Calculated properties

| crystal | system | method | remark | A_iso(¹³⁹La) [MHz] | anisotropic HF constant b of ¹³⁹La (defined by A∥ = a + 2b) [MHz] |
|---|---|---|---|---|---|
| hexagonal La₂O₃ | Zr_La–Hᵢ center, charge +1, spin 1/2, about C1 symmetry, nucleus: La with 7 O at 2.33 to 2.87 Å and 1 H at 2.69 Å, 2.69 Å from the atom with the most spin | PBEsol on HSE06 geometries | hardly checked against measurements for such a metal; this charge is never the stable one; the isotropic part lacks core polarization | 37.0 | 7.40 |